First-principles data

We ran PBEsol on Zn_Pt in orthorhombic PtSi (1-in-16 replacement) and found that its density of states within about 0.4 eV of the Fermi energy is 0.272 states/eV per atom.
When As_Ge (site 2 of 2) in R8 Ge [No. 148] (1-in-32 replacement) is calculated with GFN1-xTB (tight binding), the density of states within about 0.4 eV of the Fermi energy is 0.194 states/eV per atom.
When intermetallic TiW3 [No. 225] is calculated with PBEsol, the density of states within about 0.4 eV of the Fermi energy is 0.743 states/eV per atom and the ΔE_mix vs. Im-3m W and Im-3m Ti is -100.8 meV per atom.
When MgZn2-type BaMg2 is calculated with LDA, the density of states within about 0.4 eV of the Fermi energy is 0.835 states/eV per atom.